hexagonal tungsten(VI) oxide (P6/mmm, hexagonal)
functional: r2SCAN
bulk modulus: 195 GPa
lab value: WO3 (P21/c): bulk modulus 27 GPa